DFT results

At the PET-MAD-S 1.6 (machine-learned potential) level, CdRaSb2Sr [No. 36] shows a bulk modulus K of 33 GPa.

According to EAM (force field), FePd4Pt4 [No. 139] has a bulk modulus K of 266 GPa.

At the PET-MAD-S 1.6 (machine-learned potential) level, BaCa3Pd [No. 194] shows a bulk modulus K of 18 GPa.

At the PBEsol+D3(BJ)-ATM level, BeSiP2 [I-42d] shows a bulk modulus K of 103 GPa.

At the PET-OMat-S (machine-learned potential) level, As3Fe2Ti4 [No. 38] shows a bulk modulus K of 142 GPa.

At the MACE-MPA-0 (machine-learned potential) level, Co4Ge3Mn4SnTi4 [No. 215] shows a bulk modulus K of 162 GPa.

At the PBEsol level, GeLaZn3 [No. 42] shows a bulk modulus K of 84 GPa.

At the PET-MAD-S 1.6 (machine-learned potential) level, MgSe4SiTl2 [No. 121] shows a bulk modulus K of 28 GPa.

At the SevenNet-l3i5 (machine-learned potential) level, ordered Sn0.5Si0.5Pb2 [No. 8] (remark: doubtful: it relaxed to a cell whose proportions differ from the given one's by over 8%) shows a bulk modulus K of 32 GPa.

At the PBEsol level, InMgN3Si [No. 9] shows a bulk modulus K of 162 GPa.

At the PET-MAD-S 1.6 (machine-learned potential) level, Mo3PtS2Se2Te4 [No. 8] shows a bulk modulus K of 64 GPa.

At the PET-OMat-S (machine-learned potential) level, Au2RuY3 [No. 123] shows a bulk modulus K of 91 GPa.

According to SevenNet-l3i5 (machine-learned potential), CsS2Sm [No. 194] has a bulk modulus K of 38 GPa.

According to PBEsol, Hf3ZrPd4Ge4 [Pm] has a bulk modulus K of 171 GPa.

At the PET-MAD-S 1.6 (machine-learned potential) level, Sr4As3PF4 [Cm] shows a bulk modulus K of 56 GPa.

According to PET-OMAD-S (machine-learned potential), Ir6LaSi6Sr2 [No. 69] has a bulk modulus K of 130 GPa.

According to PET-OMAD-S (machine-learned potential), BaHfS3 [Cmcm] has a bulk modulus K of 58 GPa.

According to MACE-MPA-0 (machine-learned potential), La4OsRhFe2Si8 [Cm] has a bulk modulus K of 105 GPa.

According to r²SCAN, NbNiSi [Pnma] has a bulk modulus K of 221 GPa.

At the MACE-MPA-0 (machine-learned potential) level, Au2MgMn [No. 123] shows a bulk modulus K of 94 GPa.

At the SevenNet-0 (machine-learned potential) level, LiNaO4Se [No. 82] shows a bulk modulus K of 31 GPa.

At the PET-OMat-S (machine-learned potential) level, Rb2KNaCu2As2 [Pm] shows a bulk modulus K of 17 GPa.

At the PBEsol level, Hf6N2TiZr [No. 225] shows a bulk modulus K of 157 GPa.

At the HSE06 level, P3Sc4Se [No. 221] shows a bulk modulus K of 104 GPa.